Computed values

Formula, Symmetry, Case, Method, Remark, Result, experiment
N₇Ti₄Zr₃, C2/m, +1.6% uniaxial strain along [001], DFT-PBEsol, -, mean atomic volume 10.5 Å3/atom, -
MnFePtNi, Pmmm, -, revPBE, not the ground state, calculated band gap E_g 0.00 eV, -
O₆Pb₂RuSn, P4/mmm, -, DFT-PBEsol, doubtful, DOS spin polarization near E_F 5.34 %; largest local spin magnetic moment μ_spin 0.860 μB, -
diopside (calcium magnesium disilicate), C2/c, "+1.5% uniaxial strain along [010], other dimensions held", rigid-ion Morse (force field), -, energy difference ΔE with respect to the unstrained lattice 1.249 meV/atom; uniaxial stress (tension positive) 2.320 GPa, -
BaPbSn2O6, Pmm2, -, DFT-PBEsol, -, mean atomic volume 14.0 Å3/atom, -
Hf₂O₈SiZr, I-4m2, +1.5% biaxial strain in the (001) plane, DFT-PBEsol, -, calculated band gap E_g 4.25 eV, -
ordered GaTe₀.₂₅Se₀.₂₅S₀.₅, -, 2D slab, DFT-r2SCAN, -, electron band mass 0.21 m0, -
wurtzite mercuric telluride, P6₃mc, "+1.5% biaxial strain in the (11-20) plane, other dimensions held", DFT-PBEsol, -, energy difference ΔE with respect to the unstrained lattice 4.358 meV/atom; mean in-plane stress (negative in compression) 1.266 GPa, -
paraelectric LiNbO3, R-3c, -2% biaxial strain in the (11-20) plane, HSE06@PBE, -, calculated band gap E_g 4.46 eV, "LiNbO3 (R3c): optical gap = 3.72 eV (single crystal, undoped)"
Ba2LaNbO6, C2/m, -0.8% biaxial strain in the (010) plane, DFT-r2SCAN, -, energy difference ΔE with respect to the unstrained lattice 1.544 meV/atom; mean in-plane stress (negative in compression) -1.923 GPa, -
half-Heusler DyNiSb, -, -, DFT-PBEsol, -, average DOS within approximately ±0.2 eV of the Fermi level 2.885 states/eV per atom; ⟨v_F⟩ 0.389 10⁵ m/s; DOS spin polarization near E_F -95.69 %; largest local spin magnetic moment μ_spin 4.742 μB, -
BiIO₂Sr, Cmcm, -1.5% uniaxial strain along [100], DFT-r2SCAN, -, hole eff. mass (directional harmonic avg.) 1.544 m0, -
CsLiOS, P3m1, -, revPBE, doubtful: it includes the strain energy of another functional's geometry, formation energy -0.84 eV atom⁻¹, -
molybdenum(IV) sulfide (MoS₂), -, "2D slab, -1.6% biaxial strain in its plane", DFT-r2SCAN, -, calculated band gap E_g 1.95 eV, -
caesium calcium hydride (CsCaH₃), Pm-3m, +1% biaxial strain in the (111) plane, DFT (LDA), -, electron band mass 0.42 m0, -
SnTe, P63/mmc, started as NiAs type, DFT (LDA), -, polycrystalline longitudinal sound velocity 3.347 km/s; polycrystalline shear wave velocity 1.796 km/s; elastic-constant Debye temperature T_D 190.0 K, "SnTe (Fm-3m): longitudinal speed of sound = 3.23 km/s (298 K), transverse speed of sound = 1838 m/s, or 1.838 km/s; SnTe (phase not stated): Debye temperature = 132 K (85 to 250 K, from Mössbauer recoil-free fraction, Mössbauer effect)"